compound & method & d$_{min}$ (film–substrate) [Å] \\
\hline
hexagonal Sr(0001) on cubic Bi$_{2}$Ru$_{2}$O$_{7}$(111) & r2SCAN+rVV10 & 2.31 \\